First-principles data

At the TASK on r2SCAN+rVV10 geometries level, a ferroelectric Pca2_1 Hf₀.₅Zr₀.₅O₂(001) film sandwiched between N-terminated TiN(111) electrodes under short-circuit conditions (8 cation planes thick, ordered alloy, rock-salt TiN strained to fit the film, abrupt single-domain model, polarization counted from cubic fluorite, with 1/2 O removed for each outermost cation at its top interface) (remark: not checked against measurements; an electrode reconstructed) shows an interface-averaged electron Schottky barrier in the up-polarized state minus that in the down-polarized state of -0.84 eV.